sodium selenite (Na2SeO3) (space group P321, #150) by r²SCAN (remark: doubtful: it includes the strain energy of another functional's geometry) => formation energy -1.58 eV atom⁻¹ [experiment: Na2SeO3 (P21/c): formation enthalpy = -958.6 kJ/mol (298 K)]
NbSSe (space group R3m, #160), 2D slab, layer number N = 1 by SevenNet-l3i5 (machine-learned potential) (remark: doubtful: it includes the strain energy of another functional's geometry) => formation energy -0.92 eV atom⁻¹
zinc-blende SnGe by LDA (remark: doubtful: it includes the strain energy of another functional's geometry) => formation energy 0.05 eV atom⁻¹
CaMgC4 (space group Cm) by LAK (remark: doubtful: it includes the strain energy of another functional's geometry) => formation energy 0.04 eV atom⁻¹
Al4CuAu (space group I422, #97) by PBEsol => formation energy -0.21 eV atom⁻¹
Ga3P3H2 (space group R3m, #160) by r²SCAN+rVV10 (remark: doubtful: it includes the strain energy of another functional's geometry) => formation energy -0.28 eV atom⁻¹
Ga2In3P3As2 (space group R3m, #160) by PBE+D3 (remark: doubtful: it includes the strain energy of another functional's geometry) => formation energy -0.29 eV atom⁻¹
AuCdP3 (space group C2/m, #12) by LAK (remark: doubtful: it includes the strain energy of another functional's geometry) => formation energy -0.06 eV atom⁻¹